First-principles data

compound & system & method & remark & result \\
\hline
dimer-reconstructed Si(100)-(2×1) surface with each dimer atom capped by one Cl & etch step Cl2(g) → Cl (held as an anion, near the surface but with no covalent bond to it) + Cl (on the site's own Si and its neighbour Si), with the surface's Si-Si (the named bond) parted (the first reaction of Cl2 near the Si-Si dimer bond of (*Ge)(*Si)(*SiCl)SiCl; Ge in place of one of the site's Si neighbours), 1.18 nm² surface cell & HSE06-D3(BJ)//r2SCAN+rVV10 with a ωB97M-V cluster correction & r2SCAN+rVV10 missed its lab check on barriers; another bond may react more easily & activation energy from the adsorbed state 0.99 eV; E$_{TS}$ − E$_{separated}$ reactants 0.81 eV; reverse barrier 0.72 eV; largest cumulative energy rise between any state and a later one on the reaction pathway 0.99 eV \\
a-SiO$_2$ with 4.1 OH/nm² & etch step (*O)3SiF + HF(g) → (*O)2SiF2 + *OH (HF breaking the Si-O back bond), initial bond lengths at one Si site: Si–F 1.58 Å, Si–O 1.60, 1.61, 1.63 Å, cell area 1.45 nm² & ωB97M-V//r2SCAN+rVV10 & r2SCAN+rVV10 missed its lab check on barriers; one patch of a glass that a learned potential made; one site of one small amorphous model; the reference surface relaxed to a lower form; the surface is metastable, as it has a lower form & activation energy from the adsorbed state 1.32 eV; E$_{TS}$ − E$_{separated}$ reactants 0.88 eV; reverse barrier 2.21 eV \\